Computed values

At the r2SCAN level, a Ga atom (bonded to 4 O; 2.72 Å from the defect) at an O vacancy (charge +2; the missing O was bonded to 1 In and 2 Ga; nearest metals Ga at 2.2 Å, In at 2.5 Å, Ga at 2.7 Å, Ga at 3.2 Å and In at 3.7 Å) in amorphous InGaZnO4 (cooled at 3 K/ps) (remark: such values missed their lab check; a learned potential made the glass; includes a lasting rearrangement of the glass) shows a quadrupole coupling C_Q of ⁷¹Ga of 15.6 MHz and a field-gradient asymmetry η of 0.66.